{"compound": "Tl4In3GaC6", "space_group": "Pm", "method": "OFR2", "electronic density of states near the Fermi level (within about 0.4 eV) [states/eV per atom]": 0.147}